Compound; Space group; Case; Functional; Result
InCdPS; #160; -; HSE06; magnetic moment per atom 0.00 μ_B/atom
In2NiBa(130); #63; no spin; r²SCAN; workfunction 3.29 eV
WLa6O12; #148; -; DD-r²SCANH with spin-orbit coupling; calculated energy band gap 5.25 eV
Pt2Bi3Sb; P21; -; r²SCAN+rVV10; magnetic moment per atom 0.00 μ_B/atom
GeSi2S6; #15; -; HSE06; magnetic moment per atom 0.00 μ_B/atom
Tl2AuLi3; #123; -; r²SCAN; volume 18.5 Å3/atom
2H-CuYO2; -; -; a fit to the RPA's screening (on r²SCAN's bands); inverse screening length 1.33 Å⁻¹
NaCl-type BiSc; -; -; r²SCAN+rVV10; ΔE_f -0.86 eV/atom